SCAN+rVV10 gives a neutral Al-on-Cu antisite in Rh3CuAl4 (Pmmm) (32-atom cell) a density of states within about 0.4 eV of the Fermi level of 0.296 states/eV per atom.
hybrid DFT (HSE06) gives a neutral Zn-on-Ti antisite (next to 4 Ga and 8 Ti) in Ti6ZnGa (P4/mmm) (32-atom cell) a density of states within about 0.4 eV of the Fermi level of 0.740 states/eV per atom.
DFT (r2SCAN) predicts that Ba4Sr4Ca5 (I4/m, no. 87) has a density of states within about 0.4 eV of the Fermi level of 1.392 states/eV per atom.
vdW-DF gives the Ag_Au (q = 0) defect (next to 8 Au and 4 Cu) in Au5Ag2Cu (C2/m, no. 12) (simulation box of 32 atoms) a density of states within about 0.4 eV of the Fermi level of 0.276 states/eV per atom.